{"compound": "Zr2SnSiO8", "space_group": "I-4m2", "method": "PBE", "enthalpy of formation [eV per atom]": -2.70}
{"compound": "As1 Ba1 Mo1 O8 P1", "space_group": "#8", "method": "PBEsol", "enthalpy of formation [eV per atom]": -2.13}
{"compound": "chalcopyrite AgInSe2", "measured": "formation enthalpy = -241.8 kJ/mol, or -0.6265 eV/atom", "method": "optB86b-vdW", "remark": "doubtful: it includes the strain energy of another functional's geometry", "enthalpy of formation [eV per atom]": -0.35}
{"compound": "TiMoN", "space_group": "I-4m2", "method": "LDA", "remark": "doubtful: it includes the strain energy of another functional's geometry", "enthalpy of formation [eV per atom]": -1.12}
{"compound": "Hf1 Pt1 S4", "space_group": "#10", "method": "PET-MAD-S 1.6+D3(BJ) (machine-learned potential)", "enthalpy of formation [eV per atom]": -1.12}
{"compound": "Hf3 Se5 Te1", "space_group": "#146", "method": "MACE-MPA-0 (machine-learned potential)", "remark": "doubtful: it includes the strain energy of another functional's geometry", "enthalpy of formation [eV per atom]": -1.25}
{"compound": "Cd1 S1 Se1 Zn1", "space_group": "#26", "method": "LDA", "remark": "doubtful: it includes the strain energy of another functional's geometry", "enthalpy of formation [eV per atom]": -0.62}
{"compound": "S1 Se2 Te1 Zn4", "space_group": "#111", "method": "rSCAN", "remark": "doubtful: it includes the strain energy of another functional's geometry", "enthalpy of formation [eV per atom]": -0.77}
{"compound": "Au1 Pb2 Sn2", "space_group": "#41", "method": "PBEsol", "enthalpy of formation [eV per atom]": -0.05}
{"compound": "TiAl2", "space_group": "Cmmm", "method": "r²SCAN+D3(BJ)-ATM", "enthalpy of formation [eV per atom]": -0.48}
{"compound": "Ti2SiGe", "space_group": "Pmmm", "method": "PBE", "remark": "doubtful: it includes the strain energy of another functional's geometry", "enthalpy of formation [eV per atom]": -0.47}
{"compound": "C3 Ge1 Sn4", "space_group": "#160", "method": "PET-MAD-S 1.6 (machine-learned potential)", "enthalpy of formation [eV per atom]": 0.71}